* fragmentation pathway [InCl(OH)]⁺ → In(OH) + [Cl]⁺ (gas phase): ωB97M-V//ωB97X-D3(BJ) (remark: not checked against measurements) dissociation energy at 0 K 7.09 eV
* gas-phase dissociation SiMe2(OMe)⁺ → SiMe2⁺ + OCH3: ωB97M-V//ωB97X-D3(BJ) (remark: not checked against measurements) dissociation energy at 0 K 5.50 eV
* gas-phase dissociation tBu⁻ → Me2C=CH2 + H⁻, parent molecule: tert-butyl radical: ωB97M-V//ωB97X-D3(BJ) (remark: not checked against measurements; the ion is at best metastable) dissociation energy at 0 K 0.62 eV
* the gas-phase dissociation MoCl2(CO)⁺ → MoCl(CO) + Cl⁺: ωB97M-V//ωB97X-D3(BJ) (remark: not checked against measurements) dissociation energy at 0 K 8.40 eV
* gas-phase dissociation NbO(OMe)2⁺ → Nb(OMe)2 + O⁺: ωB97M-V//ωB97X-D3(BJ) (remark: not checked against measurements) dissociation energy at 0 K 13.76 eV
* gas-phase dissociation Si(nBu)Cl3⁺ → Si(nBu)Cl2 + Cl⁺: ωB97M-V//ωB97X-D3(BJ) (remark: not checked against measurements) dissociation energy at 0 K 7.95 eV
* gas-phase dissociation WCp(CO)2(NO)⁻ → W(CO)2(NO) + Cp⁻: ωB97M-V//ωB97X-D3(BJ) (remark: not checked against measurements) dissociation energy at 0 K 4.80 eV
* gas-phase elimination of an atomic chlorine anion from HfF3Cl⁻ to leave HfF3: ωB97M-V//ωB97X-D3(BJ) (remark: not checked against measurements) dissociation energy at 0 K 2.36 eV
* the gas-phase dissociation Mo(O2CH)⁻ → Mo⁻ + O2CH: ωB97M-V//ωB97X-D3(BJ) (remark: not checked against measurements; a ground state's spin is unsure) dissociation energy at 0 K 4.16 eV
* fragmentation pathway [InCl2Br]⁺ → InClBr + [Cl]⁺ (gas phase): ωB97M-V//ωB97X-D3(BJ) (remark: not checked against measurements) dissociation energy at 0 K 6.07 eV
* gas-phase dissociation Ge(allyl)Cl3⁺ → Ge(allyl)Cl2⁺ + Cl: ωB97M-V//ωB97X-D3(BJ) (remark: not checked against measurements) dissociation energy at 0 K 2.21 eV
* gas-phase dissociation TiCl2(NEt2)⁻ → TiCl(NEt2)⁻ (rearranged) + Cl: ωB97M-V//ωB97X-D3(BJ) (remark: not checked against measurements) dissociation energy at 0 K 5.44 eV
* the gas-phase dissociation TiCl3(NH3)⁺ → TiCl3⁺ + NH3: ωB97M-V//ωB97X-D3(BJ) (remark: not checked against measurements; unsure, as CCSD(T) disagrees) dissociation energy at 0 K 2.85 eV
* gas-phase dissociation Sn(OtBu)4⁺ (rearranged) → Sn(OtBu)3⁺ + OtBu: ωB97M-V//ωB97X-D3(BJ) (remark: not checked against measurements) dissociation energy at 0 K 1.99 eV
* gas-phase dissociation CF3OCH3⁻ (in loosely held pieces) → CF3OCH2⁻ (rearranged) + H, parent molecule: methyl trifluoromethyl ether: ωB97M-V//ωB97X-D3(BJ) (remark: not checked against measurements) dissociation energy at 0 K 2.53 eV
* fragmentation pathway [HOF]⁺ → OF + [H]⁺ (gas phase): ωB97M-V//ωB97X-D3(BJ) (remark: not checked against measurements) dissociation energy at 0 K 5.07 eV